Simulation summary

When Ni6V2O9 in R-3 is calculated with r2SCAN+U, the net magnetization is 0.0 μ_B/atom.

We ran r2SCAN+rVV10 on Pd2Co4CuTe12 in P-31m, trigonal and found that its net magnetization is 0.0 μ_B/atom.

When NaInZrTeSe6 in C2 is calculated with r2SCAN+rVV10, the net magnetization is 0.0 μ_B/atom.

We ran BEEF-vdW on PtFeP6 in C2/m, monoclinic and found that its net magnetization is 0.0 μ_B/atom.

When Ba3KSiS3 in Pban, orthorhombic is calculated with r2SCAN meta-GGA, the net magnetization is 0.0 μ_B/atom.

We ran r2SCAN+rVV10 on Ba3Hf2O7 in I4/mmm and found that its net magnetization is 0.0 μ_B/atom.

When Zr2Ba3S7 in Cmcm, orthorhombic is calculated with r2SCAN+rVV10, the net magnetization is 0.0 μ_B/atom.

We ran r2SCAN meta-GGA on TaLu3O7 in P-1, triclinic and found that its net magnetization is 0.0 μ_B/atom.